DFT results

- TaWO4 [Cmmm]: PET-MAD-S 1.6 (machine-learned potential) volume 11.4 Å³ per atom